DFT results

amorphous-phase InGaZnO4, Zn atom (neighbours O at 2.02, 2.04, 2.06, 2.18 and 2.19 Å; nearest metal In at 3.01 Å; 2.25 Å from the defect) at interstitial H (charge +1; as a hydroxyl; nearest metals Zn at 2.2 Å, In at 2.6 Å, Ga at 2.7 Å, In at 2.8 Å and Ga at 2.9 Å) by DFT (r2SCAN) (remark: not checked against measurements; a learned potential made the glass; without the cell's charged background, about 0.2 eV higher per unit of positive charge; with the core hole its sign may differ) -> initial-state ΔBE(Zn 1s) vs. the Zn mean in the defect-free film 0.38 eV, initial-state ΔBE(Zn 1s) vs. the same atom without the defect 0.25 eV
amorphous In-Zn-O with In:Zn = 1:3, Zn atom (bonded to 4 O; to 3 O without the defect; 2.80 Å from the defect) at an O vacancy (charge +2; the missing O was bonded to 2 In and 2 Zn; nearest metals In at 1.6 Å, Zn at 2.8 Å, In at 2.8 Å, Zn at 3.2 Å and Zn at 3.2 Å) by DFT (r2SCAN) (remark: not checked against measurements; a learned potential made the glass; includes a lasting rearrangement of the glass; without the cell's charged background, about 0.2 eV higher per unit of positive charge; with the core hole its sign may differ) -> initial-state ΔBE(Zn 1s) vs. the Zn mean in the defect-free film 0.40 eV, initial-state ΔBE(Zn 1s) vs. the same atom without the defect -0.02 eV